First-principles data

| Formula | Space group | System | Theory | Remark | Result |
|---|---|---|---|---|---|
| the aqueous cleavage of the Si-N bond of Si(NH2)3-NHCH3 (a cluster model of SiCN) by HF | - | 3 further explicit waters, etchant at 1 mol/L, associative path | ωB97M-V/C-PCM//B3LYP-D4 | this method missed its lab check | Gibbs energy of the reactant complex relative to the separated reactants (25 °C) -2.8 kJ/mol; Gibbs energy of the first transition state relative to the separated reactants (Si-F forms, 25 °C) 18.1 kJ/mol; Gibbs energy of the intermediate relative to the separated reactants (adduct, 25 °C) -39.5 kJ/mol; Gibbs energy of the second transition state relative to the separated reactants (Si-N breaks, 25 °C) -23.7 kJ/mol; Gibbs energy of the product complex relative to the separated reactants (25 °C) -91.3 kJ/mol |
| InGaZnO4 in the amorphous state | - | Zn atom (neighbours O at 1.91, 2.01 and 2.03 Å; H at 1.67 Å; nearest metal Zn at 2.98 Å; 1.67 Å from the defect) at interstitial H (charge -1; as H on metal; nearest metals Zn at 1.7 Å, Zn at 1.7 Å, Zn at 2.6 Å, Zn at 2.8 Å and Zn at 3.3 Å) | LAK on r2SCAN geometries | such values missed their lab check; a learned potential made the glass; usually not the lowest form at this charge; includes a lasting rearrangement of the glass; the sign means little, as η is near 1 | quadrupole coupling C_Q of ⁶⁷Zn 19.7 MHz; field-gradient asymmetry η 0.93 |
| monoanion [NbCl6]⁻ in water solution | - | singlet octahedral complex | B3LYP-D4/C-PCM with no outer waters | - | zero-point energy 18.3 kJ/mol; harmonic wavenumber of the symmetric stretch of the bonds to Nb 356 cm-1; coordination number of Nb 6 |
| cubic In2O3 | - | In vacancy (V_In), charge-state-specific ground-state geometry | DFT-HSE06 | the supercell may bias an open shell's anisotropy; not checked against measurements | slope of the formation energy with tensile biaxial strain in the (001) plane (charge 0, minimum over orientations) -72 meV/%; slope of the formation energy with tensile biaxial strain in the (001) plane (charge 0, maximum over orientations) 1 meV/%; slope of the formation energy with tensile strain under uniaxial stress along [110] (charge 0, minimum over orientations) -60 meV/%; slope of the formation energy with tensile strain under uniaxial stress along [110] (charge 0, maximum over orientations) 60 meV/% |
| fluorite-type Al2Pt | - | orientation-averaged, single crystal, diffuse surface scattering (p = 0) | RPBE + a Boltzmann size-effect model | not checked against measurements; its bulk resistivity comes from a calculation that missed its lab check | thin-film resistivity at 295 K (5 nm thick) 15.2 μΩ cm; thin-film resistivity at 295 K (10 nm thick) 11.3 μΩ cm; thin-film resistivity at 295 K (20 nm thick) 9.23 μΩ cm; thin-film resistivity at 295 K (50 nm thick) 7.96 μΩ cm |
| 2H-S2W | P6_3/mmc, hexagonal | substitutional La impurity at the W site (La_W) | r2SCAN+rVV10 | - | Bader charge of the La atom (defect charge -2) 1.50 e; Bader charge of the La atom (defect charge -3) 1.46 e |
| OH-terminated amorphous Al2O3 (7.2 OH nm⁻²) | - | MoCl5 adsorbed on a full inhibitor layer of butanoic acid (bound by nPrCOOH + OH* → C4H7O2* + H2O; 4.5 per nm²), less one molecule per cell,, 1.11 nm² supercell | rev-vdW-DF2//r2SCAN+rVV10 | not checked against measurements; one patch of a glass that a learned potential made; the reference layer relaxed to a lower form; the slab has a lower form | molecular adsorption energy (negative if bound) -1.20 eV |
| SiMe2(NMe2)2 adsorbed on bare RuO2(110) | - | molecular adsorbate, areal density 0.85 nm⁻² | r2SCAN+rVV10 | the slab's magnetism is unchecked; the slab's magnetism is probably much exaggerated; at best metastable, as a reacted form is lower in r2SCAN+rVV10 | net Bader charge on the adsorbate 0.36 e; work function change on adsorption -1.52 eV; magnitude of the adsorbate's Hirshfeld spin moment 0.00 μB |
| Pt | Fm-3m, cubic | H diffusing interstitially, without tunneling correction | r2SCAN + harmonic transition-state theory | this method missed its lab check on activation energies; run without spin, though r2SCAN would give the crystal moments; rough, as the barrier is comparable to kT | ratio of deuterium's diffusivity to hydrogen's (100 °C) 0.81; ratio of deuterium's diffusivity to hydrogen's (400 °C) 0.76; ratio of deuterium's diffusivity to hydrogen's (800 °C) 0.73 |
| wz-AlN with a cation-site Sc concentration of 8.33% | - | (0001) film, +3% biaxial strain, one Al44Sc4N48 SQS, single-domain | DFT-r2SCAN | not checked against measurements | piezoelectric constant d33,f of a clamped film (along its normal) 9.79 pm/V |
| TaC(001)/monoclinic HfO2(001)/TaC(001) | - | Ta atom (bonded to 6 C at 2.20 to 2.27 Å; 4.4 Å into the electrode from the electrode's outer plane) in a stack | LAK ΔSCF on r2SCAN geometries | atoms' shifts narrowly missed their lab check; one small model of the interface | difference of the Ta 4f binding energy from that of gaseous TaF5 (the solid's counted from the Fermi level, and the gas's from the vacuum level) -11.85 eV; core-level Ta 4f binding-energy shift (relative to the mean line inside the electrode) 0.00 eV |
| gas-phase dissociative electron attachment e⁻ + BCl2(OMe) → BCl2⁻ + OCH3 | - | - | PBE0-D3(BJ)//ωB97X-D3(BJ) | not checked against measurements | thermochemical threshold energy at 0 K 4.41 eV |
| wurtzite Al0.67Sc0.33N with 4.17% Mg on the cation sublattice and 4.17% O on the anion sublattice | - | no applied stress, one SQS realization with cell contents Al30Sc16Mg2N46O2, uniformly poled (one domain) | r2SCAN+rVV10 | this method missed its lab check | piezoelectric constant d33 30.9 pm/V; piezoelectric constant d31 -10.8 pm/V; piezoelectric constant d15 -2.2 pm/V; piezoelectric constant d33,f of a clamped film (along c) 15.38 pm/V |
| the reaction Zn(C2H5)2F* → Zn(C2H5)F* + C2H5* on Mo(110) | - | - | optB88-vdW//rev-vdW-DF2 | this method puts whole depositions too far uphill; a bond is so stretched that an adsorbate may be little more than its pieces | reaction energy (each species adsorbed separately) -0.52 eV |
| H-covered Si(001)-2×1 | - | reaction Si2H6(g) + H* → SiH3* + SiH4(g) (exchange with a surface group; the molecule's Si atom gives one of its own H atoms to the leaving group, and takes the surface's) at a surface Si atom, 2.36 nm² cell | RPBE//r2SCAN+rVV10 | not checked against measurements | adsorption energy before reaction (negative if bound) 0.39 eV; reaction energy (from the separated reactants to the separated products) -0.11 eV; reaction energy (from the separated reactants to the adsorbed products, before desorption) 0.08 eV; desorption energy of the gaseous product -0.18 eV |
| amorphous In-Ga mixed oxide with a molar In-to-Ga ratio of 2:1 | - | O atom (bonded to 2 In and 2 Ga; 3.66 Å from the defect) at an O vacancy holding one H (charge +1; as H on metal; the missing O was bonded to 3 In and 1 Ga; nearest metals In at 2.1 Å, Ga at 2.1 Å, In at 2.4 Å, In at 2.6 Å and In at 3.3 Å) | DFT-r2SCAN | such values missed their lab check; a learned potential made the glass | quadrupole coupling C_Q of ¹⁷O -1.97 MHz; field-gradient asymmetry η 0.84 |
| AlCo | Pm-3m, cubic | freestanding [100]-oriented nanowire, 1.74 nm in diameter,, 60-atom Al30Co30 repeat unit | DFT-PBEsol | this method missed its lab check on elements' work functions | work function 4.42 eV |
| reaction AlH2(SiH3)(g) + e⁻ → AlH(SiH3)⁺(g) + H(g) + 2e⁻ | - | - | r2SCAN-D4//ωB97X-D3(BJ) | not checked against measurements | thermochemical threshold energy at 0 K 10.12 eV |
| reaction Ir(C2H4)2Cp(g) + 49/2 H2O2(g) → Ir(s) + 9 CO2(g) + 31 H2O(g) | - | - | ωB97M-V with measured sublimation enthalpies | this method missed its lab check | reaction enthalpy at 298 K -81.18 eV |
| amorphous SiO2 with a surface OH concentration of 4.1 per nm² | - | reaction O-SiHMe2* + H2O → O-SiMe2(OH)* + H2 (co-reactant's ligand exchange; following O-H* + SiH2Me2 → O-SiHMe2* + H2; the grafted Si is bonded to one O of the surface), 1.45 nm² surface cell | ωB97M-V//r2SCAN+rVV10 with a CCSD(T) cluster correction | r2SCAN+rVV10 missed its lab check on barriers; one patch of a glass that a learned potential made | activation barrier (from the adsorbed state) 1.54 eV; transition-state energy (relative to the separated reactants) 1.06 eV; reverse barrier (from the adsorbed products) 2.37 eV |
| reaction of Ga(CH3)3 with Si2H6 to form Ga(SiH3)(CH3)2 and SiH3CH3 in the gas phase | - | - | transition-state theory with Eckart tunneling on ωB97M-V//ωB97X-D3(BJ) | not checked against measurements | log10 of the reaction probability per collision (100 °C, high-pressure limit) -25.3; log10 of the reaction probability per collision (200 °C, high-pressure limit) -21.1; log10 of the reaction probability per collision (300 °C, high-pressure limit) -18.4; log10 of the reaction probability per collision (400 °C, high-pressure limit) -16.4 |
| CH2CH(a) → C2H2(a) + H(a) on the Ru(0001) facet | - | - | harmonic transition-state theory on r2SCAN+rVV10//rev-vdW-DF2 | the same calculation in rev-vdW-DF2 missed its lab check on barriers | log10 of the forward rate constant in s⁻¹ (200 °C) 9.5; log10 of the forward rate constant in s⁻¹ (300 °C) 10.1; log10 of the forward rate constant in s⁻¹ (400 °C) 10.6; log10 of the backward rate constant in s⁻¹ (300 °C, per site at unit coverages) 4.0 |
| bilayer H-MoTe2 at 0° twist with the stacking sequence AbA BcB | - | sites labeled bottom to top, uppercase for anions and lowercase for cations | HSE06 on r2SCAN+rVV10 geometries | not checked against measurements | valence band maximum relative to the vacuum above (at K) -5.205 eV; share of the valence band maximum on layer 1 from the bottom 1 %; share of the valence band maximum on layer 2 from the bottom 99 %; conduction band minimum relative to the vacuum above (at K) -3.738 eV; share of the conduction band minimum on layer 1 from the bottom 100 %; share of the conduction band minimum on layer 2 from the bottom 0.00 % |
| Cu(111) (clean surface) | - | C atom (bonded to 3 H and Si; one of 2 alike) of intact adsorbed SiMe2(NMe2)2, surface coverage 1.14 nm⁻² | PBEsol ΔSCF on r2SCAN+rVV10 geometries | not checked against measurements; the hole is probably overscreened in this small cell | core-level C 1s binding-energy shift (relative to C bonded to 3 H and Si in gaseous SiMe2(NMe2)2, after adding the adsorbate-free surface's work function) -0.05 eV |
| antiperovskite CSc3Tl | - | at the r2SCAN equilibrium geometry | DFT-HSE06 | its Fermi surface is small, so slight doping could change this greatly | product ρλ of resistivity and mean free path (constant mean free path) 366 ×10⁻¹⁶ Ω m² |
| oxygen-vacancy–chlorine complex near the interface of an amorphous Al2O3 film on amorphous In3GaZn2O8 | - | 0.4 Å from interface 1 on the amorphous Al2O3 side | HISS | one site in one model; not checked against measurements | binding energy (positive if bound) relative to a free Cl atom (charge +1 before and after) 5.07 eV |
| clean Si0.5Ge0.5(001)-2×1 | - | band of the Si-H stretch of SiH bonded to Ge and two Si (one mode per cell) at the reacting site after the step AsH3(g) → AsH2* + H* (at the two atoms of one dimer (bare Si and bare Si)), 2.5 nm² cell | rev-vdW-DF2 | the product may have lower forms | mean length of the stretching bonds 1.505 Å |
| bare W(110) | - | reaction Hf(NEtMe)4 → Hf(NEtMe)3* + NEtMe* (Hf(NEtMe)4 = tetrakis(ethylmethylamido)hafnium) at a full inhibitor layer of pyridine (bound by pyridine → C5H4N* + ½ H2; 4.7 per nm²), 1.48 nm² cell, gas at 10 Pa | transition-state theory on rev-vdW-DF2//r2SCAN+rVV10 | not checked against measurements; from a constrained structure, not a true saddle; the final products' energy is unknown; the inhibitors move aside, over an unknown barrier; with estimated vibrations | log10 of the net rate per site in s⁻¹, ignoring competing reactions (150 °C) -65.6; log10 of the net rate per site in s⁻¹, ignoring competing reactions (250 °C) -54.4; log10 of the net rate per site in s⁻¹, ignoring competing reactions (350 °C) -46.8 |
| face-centered cubic Rh | - | Rh-vacancy-assisted migration of Rh-site Pd, path: the lowest for long-range travel | RPBE | a rival form or path lies close; the same calculation in PBEsol missed its lab check | lowest principal value of the saddle's elastic dipole less the ground state's orientation average (positive if it expands the crystal) -0.5 eV; middle principal value of the saddle's elastic dipole less the ground state's orientation average (positive if it expands the crystal) 2.2 eV; highest principal value of the saddle's elastic dipole less the ground state's orientation average (positive if it expands the crystal) 12.5 eV |
| zinc-blende BP | F-43m | Ta on B's site | r2SCAN with HSE06 band edges | - | highest stable charge 2 e; lowest stable charge 0.00 e |
| gas-phase dissociative electron attachment e⁻ + HfH(NMe2) → HfH⁻ + NMe2 | - | - | r2SCAN-D4//ωB97X-D3(BJ) | not checked against measurements; the spin-orbit correction may lower a closed shell slightly too much | thermochemical threshold energy at 0 K 3.50 eV |
| aqueous species [Ru(NH3)(H2O)5]^4+ | - | octahedral triplet, two unpaired electrons | ωB97M-V/SMD//B3LYP-D4 with 12 explicit outer waters | - | total intrinsic atomic orbital charge on the outer waters 1.26 e |